Simulation summary

| formula | symmetry | case | theory | remark | result | experiment |
|---|---|---|---|---|---|---|
| TaZrInAl | P4mm | - | r2SCAN meta-GGA | doubtful | DOS near EF (about ±0.2 eV) 0.491 states/eV per atom; average band velocity magnitude at EF 4.273 10⁵ m/s | - |
| Fe2Co7Pt3 | Cm, #8 | under biaxial strain of -2% in the (001) plane | EAM (force field) | - | strain-induced change in total energy 9.906 meV per atom; mean in-plane stress σ∥ (positive = tensile) -6.959 GPa | - |
| arsenic(III) chloride (AsCl3) | R-3, #148 | 8 GPa | evGW0@PBEsol | - | calculated E_gap 4.54 eV | - |
| In3Ga4N4As3 | R3m | - | r2SCAN meta-GGA | - | mean atomic volume 17.9 Å³ per atom | - |
| Sb3Te4 | P63/m, #176 | - | SG4 | - | DOS near EF (about ±0.4 eV) 0.511 states/eV per atom | - |
| Ag3Mn3VTe8 | R-3m, #166 | - | PET-OMat-S (machine-learned potential) | - | E_form -0.15 eV per atom | - |
| LiRuPb2O6 | I4/m, #87 | - | MACE-MPA-0 (machine-learned potential) | doubtful: it relaxed to a cell whose proportions differ from the given one's by over 8%; without LO-TO splitting | highest phonon wavenumber at q = 0 (without LO–TO splitting) 610 cm-1 | - |
| Ag2CdSiSTe3 | Cm | Cm order with 67% unlike pairs | r2SCAN meta-GGA | - | mean atomic volume 28.9 Å³ per atom | - |
| PbSnZn2Se4 | R3m, #160 | - | DFT (PBEsol) | - | E_form -0.42 eV per atom | - |
| UCo5Si3 | P4/mmm, #123 | under biaxial strain of +0.75% in the (001) plane | MACE-MPA-0 (machine-learned potential) | - | mean atomic volume 12.9 Å³ per atom | - |
| ordered PtIn0.75Ga0.25 | I4/mmm, #139 | - | DFT (PBEsol) | without LO-TO splitting | highest phonon wavenumber at q = 0 (without LO–TO splitting) 186 cm-1 | - |
| Ta3ReS6Se2 | Imm2, #44 | - | HISS | - | DOS near EF (about ±0.4 eV) 0.270 states/eV per atom | - |
| rhombohedral perovskite BiAlO3 | - | - | HSE06 hybrid DFT | - | length of lattice vector a 5.365 Å; lattice parameter c 13.36 Å; crystal density 8.495 g/cm^3; average nearest-neighbor distance 1.947 Å; d_min(O–first shell) 1.868 Å; first-shell O bond distance (max.) 1.982 Å | a = 5.375, c = 13.393 Å (trigonal), density = 8.201 g/cm³ (perovskite, from unit-cell volume) |
| BaHTeI | P63mc, #186 | - | LAK | - | orientationally averaged effective hole mass (harmonic average) 1.247 m_0 | - |
| SrLiP | P63/mmc, #194 | lattice parameters set to SrLiAs values | HSE06 hybrid DFT | - | calculated E_gap 2.11 eV | - |
| NiPt3Si8 | Pm-3m, #221 | +2.4% biaxial strain parallel to (110), zero out-of-plane strain | BLYP | - | DOS near EF (about ±0.4 eV) 0.346 states/eV per atom | - |